With DFT-r2SCAN, we obtain for BaAu2Al2 in I4/mmm a ratio of absorption cross-section to particle volume for a small sphere suspended in water at wavelengths of 400 to 700 nm of 29 μm²/μm³ and a ratio of absorption cross-section to particle volume for a small sphere suspended in water at wavelengths of 700 to 1350 nm of 4.3 μm²/μm³.

With r2SCAN + spin-orbit coupling, we obtain for Al2Se2IBr in Cm a valence-band spin-splitting energy of 0.00 meV, a spin-splitting parameter α of the valence band of 0.11 eV Å and a spin splitting Δ_CB of 1 meV.